Computed values

Within HSE06@PBE, tetragonal LaYGa2O6 (P4/mmm, #123) (P = 6 GPa) is found to have a theoretical minimum vertical band gap of 4.950 eV.

Within PBE, a 2D sheet of platinum diselenide is found to have a valence band maximum below the vacuum level of 5.73 eV.